Simulation summary

RhCl(CO)2* dissociation to Rh(CO)2* + Cl* on Al/Rh(111) with 11.9 Al atoms/nm² (1.01 nm² cell) was studied in rev-vdW-DF2 (remark: the search may have missed a lower arrangement of the layer), where its Rh-Cl bond length in the transition state (breaking bond) equals 2.97 Å, its magnitude of the TS imaginary frequency with the slab atoms held fixed equals 40 cm⁻¹, its net charge on the adsorbate at the saddle point (Bader partitioning) equals -2.16 e and its change in forward activation energy on including zero-point energy equals -0.01 eV.
An ordered monolayer of the phosphonic acid C6H2F5O3P (R-PO(OH)2 → RPO3H* + H*, R = pentafluorophenyl, H* on a surface anion) on (-111) face of bare monoclinic ZrO2 (3.38 molecules per nm², 3 per cell) was studied in optB88-vdW on rev-vdW-DF2 geometries (remark: not checked against measurements; protons moved, so the layer isn't quite the equation's product), where its energy change per molecule on reaction of the gas with the uncoated surface (negative if energy is released) equals -3.71 eV.
Zn-vacancy-assisted migration of Zn-site Al in zinc-blende ZnS (path: the lowest for long-range travel, charge -1) was studied in PBEsol (remark: not checked against measurements), where its lowest principal value of the migration dipole tensor, P_saddle − ⟨P_ground⟩ with the ground state averaged over its orientations (positive when it dilates the lattice) equals -4.6 eV, its intermediate principal value of the saddle-point elastic dipole tensor relative to the orientation-averaged ground state (positive = expansive) equals -2.4 eV and its maximum eigenvalue of the elastic dipole difference P_saddle − ⟨P_gs⟩, with ⟨ ⟩ the average over orientations (positive = expansive) equals 1.6 eV.
Within r2SCAN, S on Si's site next to interstitial F in diamond cubic Si (Fd-3m) (charge 0, C1 but nearly Cs symmetry, atom: the defect's S, with 3 Si and 1 F as neighbours) (remark: a nearby empty level may soften the modes too much) is found to have a highest single-atom vibrational wavenumber with all other atoms frozen of 274 cm⁻¹, an Einstein wavenumber along the intermediate principal axis (all other atoms fixed) of 267 cm⁻¹ and an Einstein wavenumber along the softest principal axis (all other atoms fixed) of 249 cm⁻¹.
The band of the in-plane vibration of H bonded to three Ru (the higher in wavenumber of 2 such; one mode per cell) at the reacting site after the step MeOH → OMe* + H* (MeOH dissociates at a bond to H) on (2×2)-O/Ru(0001), 0.25 ML in hcp hollow sites (1.0 nm² cell) was studied in rev-vdW-DF2 (remark: such values missed their lab check in r2SCAN+rVV10; the product may have lower forms), where its harmonic frequency ω equals 823 cm⁻¹.
the reaction Ir(EtCp)(CO)2* → Ir(EtCp)(CO)* + CO* on Ir(111) precovered with 7.4 O per nm² (1.61 nm² cell) was studied in RPBE//rev-vdW-DF2 (remark: the saddle has no imaginary mode on a rigid slab; the reactant is unbound in this method, so this means little), where its activation energy (E_a) relative to the adsorbed reactant state equals 0.42 eV.
Within r2SCAN+rVV10, the band of the antisymmetric Hf-O stretch of OH bonded to two Hf (mixed with the bend of OH bonded to two Hf; symmetric Hf-O stretch of OH bonded to two Hf; 3 modes per cell) at the reacting site before the step O-H* + MoO2Cl2 → O-MoO2Cl* + HCl on hydroxylated monoclinic HfO2(001), with 7.6 bridging OH per nm² (1.1 nm² cell) (remark: less sure, as it couples to atoms that were held) is found to have a relative contribution of the named vibration to the band of 45 %.
Within DD-r2SCAN, Al on Si's site next to interstitial F in 4H-SiC (P63mc) (on the hexagonal site of Si, net spin 0 μB at charge 0 and 1 μB at charge -1, in a metastable form at charge 0) (remark: a lower electronic state was found; one charge is never the lowest (negative U); one vibration describes it poorly; such barriers missed their lab check, and real ones can be far lower) is found to have a classical barrier to hole trapping by the defect in charge state -1, from configuration-coordinate curves of 0.01 eV.
HfO2:(Ca,W) in the polar Pca2₁ phase, on 6.25% and 6.25% of cation sites respectively (stress-free, one quasi-random Hf28Ca2W2O64 cell) was studied in r2SCAN (remark: not checked against measurements), where its B_VRH equals 197 GPa and its Hill shear modulus, G_H equals 107 GPa.
Within HSE06, a pair made of a Ca atom occupying an Al lattice site and a Hf atom occupying an Al lattice site (Ca_{Al}–Hf_{Al}) in wurtzite AlN (P63mc) (charge +1, spin 1/2, about C1 symmetry, nucleus: Al with 4 N at 1.85 to 1.90 Å, 1.9 Å from the atom with the most spin, the lower in isotropic coupling's size of 2 such) (remark: the isotropic part lacks core polarization) is found to have a ²⁷Al principal hyperfine constant A_ii (smallest in magnitude) of -25.6 MHz, an intermediate-magnitude principal value of the ²⁷Al hyperfine tensor of -27.5 MHz and a largest-magnitude principal component of A(²⁷Al) of -28.3 MHz.
Within rev-vdW-DF2, the band of the skeletal bend at N bonded to two C and two W (mixed with the rock of CH3 bonded to N; the highest in wavenumber of 3 such; one mode per cell) at the reacting site after the step SiMe3(NMe2) → SiMe3* + NMe2* on clean W(110) (1.1 nm² cell) (remark: such values missed their lab check in r2SCAN+rVV10; the product may have lower forms) is found to have a harmonic frequency ω of 506 cm⁻¹.
Within r2SCAN+rVV10//rev-vdW-DF2, the reaction CH3N(CH2)CH3* → CH3N(CH2)CH2* + H* on Al-terminated NiAl(100) (remark: not checked against measurements) is found to have a reaction energy E_rxn, non-interacting separate adsorbates of -0.70 eV.
The band of the O-H stretch of weakly hydrogen-bonded OH bonded to Si (the higher in wavenumber of 2 such; 2 modes per cell) at the reacting site before the step O-H* + SiMe3(NC4H8) → O-SiMe2(NC4H8)* + CH4 on α-cristobalite SiO2(101) with 4.9 single silanols per nm² (1.6 nm² cell) was studied in PBEsol (remark: such values missed their lab check in r2SCAN+rVV10), where its intensity-weighted mean harmonic frequency equals 3589 cm⁻¹.
An ordered monolayer of the sulfonic acid C18H38O3S (R-SO3H → RSO3* + H*, R = octadecyl, H* on a surface anion) on clean wurtzite ZnO(10-10) (2.98 molecules per nm², 1 per cell) was studied in r2SCAN+rVV10 on rev-vdW-DF2 geometries (remark: this kind of calculation missed its lab check; such changes were mostly too negative), where its work function shift ΔΦ on coating (vacuum-level step, excluding band bending) equals 0.10 eV.
SiCl4 on Si-terminated PtSi(011) (cell axes b < a < c) pre-covered with 17.7 Pt/nm² (1.58 nm² cell) was studied in rev-vdW-DF2 (remark: this method missed its lab check on clean surfaces; it binds differently on the clean surface), where its E_ads − E_ads(clean surface), positive if weaker equals -0.23 eV.
Within r2SCAN+rVV10, HfO2:(Ba,Mo) in the polar Pca2₁ phase, on 3.12% and 3.12% of cation sites respectively (stress-free, one quasi-random Hf30BaMoO64 cell, single domain, axis 1 the long one and 3 along the polarization as counted from fluorite) is found to have a clamped-ion elastic constant C33 of 442 GPa.
An ordered alloy with Re on 1 of 16 Mo sites in Mo (Im-3m) (neutral Mo15Re cell of symmetry Pm-3m, in tension along [100], other stresses relaxed) was studied in PBEsol, where its true tensile stress σ at ε = 12.5% equals 28.7 GPa, its true tensile stress σ at ε = 13.8% equals 27.6 GPa and its true tensile stress σ at ε = 15% equals 25.2 GPa.
Si–N bond cleavage by F⁻ in the silicon nitride cluster model SiF3-N(SiH3)2 in aqueous solution (no further explicit waters, etchant at 1 mol/L, associative path) was studied in PBE0-D3(BJ)/SMD//B3LYP-D4 (remark: this method missed its lab check; rough, as its top isn't a saddle; with so few waters the barrier may be far off; ωB97M-V's Si-N barriers are far below those from measured etch rates), where its free energy of activation ΔG_act (25 °C, max. rise from reactants or any prior minimum) equals 161.8 kJ/mol and its log10 of the Eyring rate constant per bond (s⁻¹) at 25 °C and 1 M etchant equals -15.6.
Within r2SCAN+rVV10, one Pb atom adsorbed on the (111) face of TiN terminated by NH in place of every atom of the next N plane (remark: this method missed its lab check on metal adatoms; an idealized termination) is found to have an energy of adsorption from the free atom (negative for stable adsorption) of -1.692 eV.
the product-side complex on the gas-phase ligand-exchange pathway from RuH(O)F3 + SiH4 to RuH2(O)F2 + SiH3F (singlet) was studied in PW6B95-D3(BJ)//ωB97X-D3(BJ) (remark: not checked against measurements; a species has a lower, rearranged form), where its ΔH_298 with respect to the isolated reactants equals -178.8 kJ/mol.
one fluorine atom introduced into the amorphous Ir45Ta55 structure (in one cell, at the highest saddle of the easiest endless path, with nearby atoms Ta 2.03, Ta 2.12, Ta 2.15, Ta 2.40 Å away) was studied in r2SCAN (remark: a learned potential made the glass), where its Bader atomic charge q(F) equals -0.85 e, its approximate V̄_F per atom equals 10.0 Å^3 and its maximum host-atom displacement d_max (found for tantalum) equals 0.49 Å.
the gas-phase dissociation TaCl4(Me-amd)⁻ → TaCl4 + Me-amd⁻ (Me-amd: N,N'-dimethylacetamidinato) was studied in ωB97M-V//ωB97X-D3(BJ) (remark: not checked against measurements), where its energy of dissociation at 0 K equals 4.34 eV.
Within r2SCAN+rVV10, a surface Si atom (bonded to 3 Co and 3 Si, and to Cl and Mo of the adsorbate; 0.1 Å below the adsorbate-free surface's top heavy atom) beside intact adsorbed MoOCl4 on pristine CoSi2(111) terminated by a complete Si–Co–Si triple layer (coverage 0.91 per nm²) (remark: partly dissociated, with a bond stretched by over 18%; at best metastable, as a reacted form is lower) is found to have a smallest bond length d(Si–Co) of 2.20 Å, a length of the longest silicon–cobalt bond of 2.30 Å, a minimum bond distance r_min(Si–Si) of 2.54 Å, a largest bonded Si–Si distance of 2.57 Å, a silicon–chlorine bond distance to the adsorbate of 2.32 Å and a silicon–molybdenum bond distance to the adsorbate of 2.61 Å.
Al3Hf (I4/mmm) (D022 structure) was studied in PBEsol + non-self-consistent spin-orbit coupling on rescaled r2SCAN geometries (remark: not checked against measurements), where its bulk ballistic conductance per unit area along [1-1-1] at room temperature equals 0.480 ×10¹⁵ S/m².